Calculations on Mn at the Ti position (MnTi) in C5Cr2Ta2Ti (R3m, no. 160) (1 out of 4) with r2SCAN meta-GGA (remark: not the ground state; doubtful: two programs disagree under PBEsol) yield a net spin magnetization integrated over the cell of 20.77 μB.

Calculations on an Ag substitutional (AgW) (14-fold site) in W (Pm-3n, no. 223) (doped with 12.5% silver) with DFT-LDA yield a DOS within ~0.4 eV of EF of 0.706 states/eV per atom.

With r2SCAN meta-GGA, we obtain for Au5Pt4 (I4/mmm, no. 139) a formation energy of 0.0 eV per atom.

Calculations on a (110)-oriented CuMoNi2 surface (P4/mmm, no. 123) (d_slab = 5.5 Å) with r2SCAN meta-GGA (remark: doubtful) yield a DOS within ~0.2 eV of EF of 0.672 states/eV per atom.

With GGA-PBEsol, we obtain for Hf5MgN6 (C2/m, no. 12) an average volume per atom of 11 Å³ per atom.

Calculations on As at the Se position (AsSe) (site 2 of 2) in SSe2 (P2_1, no. 4) (1 out of 24) with GW (G₀W₀@r2SCAN) (remark: doubtful) yield a theoretical largest eigenvalue gap in the neighborhood of the Fermi level of 1.219 eV.

Calculations on a (11-20)-oriented F6PdSr surface (R-3m, no. 166) (d_slab = 3.6 Å) with HISS yield a CBM depth below vacuum of 5.4 eV.

With MACE-MPA-0 (machine-learned potential), we obtain for a (010)-oriented La2NiO6Pt surface (P2_1/c, no. 14) (d_slab = 11.3 Å) a surface energy of 1.2 J/m².

Calculations on CF2N2Sr2 (P-3m1, no. 164) with GGA-PBEsol (remark: doubtful) yield a hole effective mass (harmonic mean over directions) of 6.093 mₑ.

With GGA-PBEsol, we obtain for a (010)-oriented Cd2HgTe3 surface (Imm2, no. 44) (d_slab = 13.8 Å) a CBM depth below vacuum of 4.2 eV.

With rVV10, we obtain for a freestanding sheet of Bi2PbS4 (R-3m, no. 166) (2 ML) a CBM depth below vacuum of 5.5 eV.

Calculations on In3La2Zn2 (P2_1/m, no. 11) with r2SCAN meta-GGA yield a length of lattice vector a of 4.734 Å, a unit-cell edge length b of 7.430 Å and a length of lattice vector c of 10.47 Å.

With BLYP, we obtain for a neutral In vacancy (site 1 of 2) in CsYIn2Cl6 (R3) (30-atom cell, from the pure elements) (remark: doubtful: it includes the strain energy of another functional's geometry) a defect formation energy of 2.2 eV.

Calculations on CoLaPdSb2 (P4/nmm, no. 129) with HSE12s yield a theoretical bandgap of 0.0 eV.

Calculations on CuAlSTe (Cc) with GGA-PBEsol yield a theoretical bandgap of 1.3 eV.

With r2SCAN meta-GGA, we obtain for vanadium at the Ti position (12-fold site) in B2Ti3 (P4/mbm, no. 127) (1 out of 18) a length of lattice vector a of 6.018 Å, a length of lattice vector c of 3.211 Å, a doped-site bond distance d_avg, averaged over the 12 nearest neighbours of 2.616 Å and a volume change per atom of -0.958 %.